Computed values

At the DFT (r2SCAN) level, a Mn-for-Zr substitution in Hf1 O4 Zr1 (P$\bar{1}$) (an ordered alloy) shows a QTAIM charge of the Mn atom with the defect in the +1 charge state of 2.02 e, a QTAIM charge of the Mn atom with the defect in the 0 charge state of 2.00 e, a QTAIM charge of the Mn atom with the defect in the -1 charge state of 1.84 e and a QTAIM charge of the Mn atom with the defect in the -2 charge state of 1.54 e.
According to r2SCAN+rVV10, the reaction O(g) → O(surface) on Ge(111) surface with each top-layer Ge bonded to one Cl, after 2.4 O/nm² are adsorbed (1.25 nm² cell) (remark: this method missed its lab check on metals; a rebuilt layer, which a real surface needn't reach) has a ΔE$_{r}$ averaged over coverage from 0 to this value of -4.81 eV.
According to LAK on r2SCAN geometries, Zn$_{2}$SnO$_{4}$ (P$_{4122}$):Ti_Sn 25%, 3.1×10²¹ cm⁻³ (periodic array of neutral dopants, at the undoped r2SCAN lattice, no spin-orbit coupling) (remark: not checked against measurements) has a number of itinerant carriers in the host bands per dopant of 0.00.
At the hybrid DFT (HSE06) level, an N vacancy with added H near the interface of pseudomorphic Al0.25Ga0.75N on GaN(0001) (1.0 Å into the Al0.25Ga0.75N from interface 1, the Ga face, (0001), of GaN against Al0.25Ga0.75N) (remark: one site in one model; one charge is only metastable; the passivant doesn't stay bonded at the defect; its depth differs with its charge; this method missed its lab check) shows a (+4/+2) charge transition level above the VBM of GaN of -0.20 eV and a (+3/+2) charge transition level above the VBM of GaN of -1.04 eV.